{"compound": "Al4In2AsSb5", "space_group": "P1", "system": "magnesium dopant on an indium site (next to 1 As and 3 Sb), 1 in every 4 substituted", "method": "HSE06", "remark": "doubtful: it includes the strain energy of another functional's geometry", "substitution energy [eV]": 0.2}
{"compound": "Ta7Mo", "space_group": "Cmmm", "system": "Hf substituting for Ta (next to 8 Ta), 7.14% Hf", "method": "r²SCAN", "lattice parameter a [Å]": 6.625, "length of lattice vector b [Å]": 13.15, "lattice parameter c [Å]": 3.289, "average bond length at the dopant site (8 nearest neighbors) [Å]": 2.902, "relative change in volume per atom [%]": 1.318}
{"compound": "KGeO6I", "space_group": "P312", "system": "(11-20) surface, 7.6 Å film", "method": "r²SCAN", "E_surf [J/m2]": 1.0}
{"compound": "(0001)-oriented Zn3Ti surface", "space_group": "P63/mmc", "system": "t_film = 6.4 Å", "method": "HSE06", "density of electronic states g(E) within roughly 0.2 eV on either side of the Fermi level [states/eV per atom]": 0.544}
{"compound": "Y2ScGa9", "space_group": "P4/mmm", "system": "neutral Y interstitial, 24-atom cell, from the pure elements", "method": "r²SCAN", "remark": "doubtful", "ΔEf [eV]": 1.4}
{"compound": "Al2Pd3Y", "space_group": "P63/mmc", "system": "neutral vacant aluminum site, supercell of 36 atoms", "method": "HSE06", "density of electronic states g(E) within roughly 0.4 eV on either side of the Fermi level [states/eV per atom]": 0.362}
{"compound": "ZnAuPd2", "system": "(110)-cut slab, t ≈ 9 Å, outermost Au atoms replaced with Ag", "method": "HSE06", "calculated bandgap [eV]": 0.0}
{"compound": "Bi3O5", "space_group": "P-1", "system": "Sn substituting for Bi (site 1 of 4), 1 in 12", "method": "r²SCAN", "net spin magnetization integrated over the cell [Bohr magnetons]": 1, "largest single-site spin moment (m_max) [Bohr magnetons]": 0.212}
{"compound": "Cu4Sr4SOSe2F4", "space_group": "I4mm", "method": "r²SCAN", "heat of formation [eV atom⁻¹]": -2.3}
{"compound": "Al2Ta3ZrC2", "space_group": "P3m1", "method": "r2SCAN+SOC", "remark": "doubtful: it includes the strain energy of another functional's geometry", "heat of formation [eV atom⁻¹]": -0.7}
{"compound": "triclinic CuWO4", "space_group": "P-1", "system": "(100) surface, 4.6 Å film", "method": "PBEsol", "remark": "not the ground state", "E_surf [J/m2]": 2.6}
{"compound": "Ga2In4As5Sb", "space_group": "P1", "system": "neutral vacant indium site (site 1 of 4), supercell of 24 atoms", "method": "r²SCAN", "mean outward NN displacement Δr around the defect [Å]": -0.180, "max. displacement of host atoms [Å]": 0.293}